We ran LAK on r2SCAN geometries on an H atom (of a hydroxyl; nearest O at 0.978 and 2.30 Å; its O has In at 2.13 Å (which has 4 O), In at 2.25 Å (6 O), In at 2.40 Å (6 O)) at an O vacancy holding two H (charge +2; as one H on metal and a hydroxyl; the missing O was bonded to 2 In and 2 Zn; nearest metals In at 1.9 Å, In at 2.1 Å, Zn at 2.4 Å, Zn at 3.1 Å and Ga at 3.6 Å) in InGaZnO4 in a low-density amorphous state at 5.53 g/cm³ (remark: such values missed their lab check, which had only other elements; a learned potential made the glass) and found that its NQCC C_Q for ²H is 0.262 MHz and its asymmetry ηQ of the quadrupole coupling tensor is 0.04.